| Compound | Symmetry | System | Theory | Remark | Result |
|---|---|---|---|---|---|
| Rb$_{3}$RhClF$_{5}$ | No. 8 | - | GGA-PBEsol | - | heat of formation -2.19 eV atom⁻¹ |
| Mg2Cd2Se3Te | R3m | - | r²SCAN | - | hole conductivity effective mass (directional harmonic mean) 0.364 m₀ |
| Fe3NiN | Pm-3m | Cu substituting for Ni, 1 in 8 | HSE | - | M$_{tot}$ per cell 73.05 Bohr magnetons; largest local spin magnetic moment μ$_{spin}$ 2.982 Bohr magnetons |
| Cd4P7Te | P1 | middle pair | r2SCAN-L | doubtful: it includes the strain energy of another functional's geometry | pair interaction energy (negative = attractive) -0.929 eV |
| KBiSTe(11$\bar{2}$0) surface | No. 160 | 6.4 Å thick film | r²SCAN | - | electron affinity 3.29 eV |
| Cd$_{2}$SnO$_{4}$(1 0 0) surface | No. 12 | 10.0 Å thick film | mBEEF | - | electron affinity 4.86 eV |
| CoAg | No. 164 | - | GGA-PBEsol | - | longitudinal wave speed c$_{L}$ in a polycrystal 4.771 km/s; aggregate shear-wave velocity V$_{S}$ 2.350 km/s; elastic Debye temperature θ$_{D}$ 328.3 K |
| ZrCu$_{2}$In(1 1 0) surface | No. 225 | 4.5 Å thick film | GGA-PBEsol | - | calculated band gap E$_{g}$ 0.00 eV |